Computed values

r2SCAN+rVV10 run on monoclinic As2Te3, interstitial Si (remark: the guest may have taken a host atom's site) finished: nearest-neighbor Si-As distance (charge state 0) = 2.38 Å